Computed values

compound; symmetry; system; experiment; functional; result
Lu4Ir2AgAuC2; I4/mmm; -; -; DFT (r2SCAN); "mass density 13.01 g cm⁻³; average nearest-neighbor distance 2.355 angstrom; lattice parameter along the a axis 6.857 angstrom; c-axis length 7.673 angstrom; mean distance d_avg of the 2 nearest atoms from the Lu site 2.424 angstrom"
tetragonal indium gallium aluminum antimonide In2Ga2AlSb5; I-4m2; -; -; DFT (r2SCAN); "mass density 5.305 g cm⁻³; average nearest-neighbor distance 2.709 angstrom; lattice parameter along the a axis 4.462 angstrom; c-axis length 31.59 angstrom; mean distance d_avg of the 4 nearest atoms from the Sb site 2.735 angstrom"
orthorhombic intermetallic Pt4AgTiCu4; Pmmm; -; -; DFT (r2SCAN); "mass density 14.11 g cm⁻³; average nearest-neighbor distance 2.654 angstrom; lattice parameter along the a axis 2.820 angstrom; lattice parameter b 3.572 angstrom; c-axis length 13.90 angstrom; mean interatomic distance between copper and its 12 nearest neighbouring atoms 2.706 angstrom"
cadmium telluride; -; -1.6% [110] uniaxial strain; unstrained CdTe (F-43m): density 5.85 g/cm³ (polycrystal, hot-pressed); hybrid DFT (HSE06); "mass density 5.671 g cm⁻³; average nearest-neighbor distance 2.834 angstrom; shortest Te–neighbor distance in the first coordination shell 2.834 angstrom; distance from tellurium to the furthest atom in its first coordination sphere 2.840 angstrom; average strain perpendicular to the loading direction 0.516 %"
orthorhombic Al5NP3As; Imm2; -; -; DFT (r2SCAN); "mass density 2.860 g cm⁻³; average nearest-neighbor distance 2.260 angstrom; lattice parameter along the a axis 3.764 angstrom; lattice parameter b 3.764 angstrom; c-axis length 25.96 angstrom; mean distance d_avg of the 4 nearest atoms from the Al site 2.297 angstrom"
rhombohedral thallium bismuth fluoride TlBiF4; R-3m; -; -; DFT (r2SCAN); "mass density 7.386 g cm⁻³; average nearest-neighbor distance 2.401 angstrom; lattice parameter along the a axis 4.144 angstrom; c-axis length 22.20 angstrom; mean distance d_avg of the 4 nearest atoms from the Bi site 2.340 angstrom"
Ti2Se; P63/mmc; -; -; DFT (r2SCAN); "mass density 5.513 g cm⁻³; average nearest-neighbor distance 2.592 angstrom; lattice parameter along the a axis 3.283 angstrom; c-axis length 11.27 angstrom; mean distance d_avg of the 6 nearest atoms from the Ti site 2.711 angstrom"
tetragonal intermetallic Mn4Fe3Ni; P4/mmm; -; -; DFT (r2SCAN); "mass density 7.541 g cm⁻³; average nearest-neighbor distance 2.499 angstrom; lattice parameter along the a axis 2.844 angstrom"